PBEsol run on pseudomorphic Nb/Al(111) (remark: the same calculation in r2SCAN+rVV10 missed its lab check on wetting; the program warned about an electronic state) finished: binding energy per atom of the first monolayer relative to free atoms (positive = bound) = 7.02 eV
r²SCAN+rVV10 run on pseudomorphic Co/Mo(110) (remark: this method missed its lab check on wetting) finished: binding energy per atom of the first monolayer relative to free atoms (positive = bound) = 4.89 eV, burial energy per atom of the first monolayer, below the substrate's top layer = 0.69 eV
PBEsol run on pseudomorphic Nb/Rh(100) (remark: the same calculation in r2SCAN+rVV10 missed its lab check on wetting; the program warned about an electronic state) finished: binding energy per atom of the first monolayer relative to free atoms (positive = bound) = 7.95 eV
rev-vdW-DF2 run on pseudomorphic vanadium on face-centred cubic cobalt (111) (remark: the same calculation in r2SCAN+rVV10 missed its lab check on wetting; the program warned about an electronic state) finished: binding energy per atom of the first monolayer relative to free atoms (positive = bound) = 5.19 eV
rev-vdW-DF2 run on pseudomorphic Pt/Rh(110) (remark: the same calculation in r2SCAN+rVV10 missed its lab check on wetting; the program warned about an electronic state) finished: binding energy per atom of the first monolayer relative to free atoms (positive = bound) = 6.23 eV
rev-vdW-DF2 run on pseudomorphic Pt/Nb(110) (remark: the same calculation in r2SCAN+rVV10 missed its lab check on wetting; the program warned about an electronic state) finished: binding energy per atom of the first monolayer relative to free atoms (positive = bound) = 6.98 eV
PBEsol run on pseudomorphic Pt on bare MgO(100) (remark: the same calculation in r2SCAN+rVV10 missed its lab check on wetting; the program warned about an electronic state) finished: binding energy per atom of the first monolayer relative to free atoms (positive = bound) = 4.15 eV
r²SCAN+rVV10 run on pseudomorphic Co/Zn(0001) (remark: this method missed its lab check on wetting) finished: binding energy per atom of the first monolayer relative to free atoms (positive = bound) = 4.00 eV, burial energy per atom of the first monolayer, below the substrate's top layer = -0.66 eV
PBEsol run on pseudomorphic V/Cu(100) (remark: the same calculation in r2SCAN+rVV10 missed its lab check on wetting; the program warned about an electronic state) finished: binding energy per atom of the first monolayer relative to free atoms (positive = bound) = 5.25 eV
rev-vdW-DF2 run on pseudomorphic Ni/Rh(111) (remark: the same calculation in r2SCAN+rVV10 missed its lab check on wetting; the program warned about an electronic state) finished: binding energy per atom of the first monolayer relative to free atoms (positive = bound) = 4.76 eV
r²SCAN+rVV10 in VASP run on pseudomorphic W on V(100) (remark: this method missed its lab check on wetting; the slab's magnetism may be an artefact) finished: binding energy per atom of the first monolayer relative to free atoms (positive = bound) = 7.62 eV, burial energy per atom of the first monolayer, below the substrate's top layer = -0.68 eV
PBEsol run on pseudomorphic Nb/Pd(111) (remark: the same calculation in r2SCAN+rVV10 missed its lab check on wetting; the program warned about an electronic state) finished: binding energy per atom of the first monolayer relative to free atoms (positive = bound) = 7.54 eV